| crystal | space group | system | theory | average DOS within approximately ±0.2 eV of the Fermi level [states/eV per atom] |
|---|---|---|---|---|
| ordered Ta₀.₅Nb₀.₅Co₃ | P6̄m2, no. 187 | biaxially strained by -1.2% in the (0001) plane | PBE | 0.931 |